Within r2SCAN, Sr$_2$OsH$_6$ in No. 225 is found to have a crystallographic density D$_x$ of 5.58 g/cm^3, an energy relative to competing phases of -191 meV/atom and a crystal binding energy relative to isolated atoms of 3.55 eV atom⁻¹.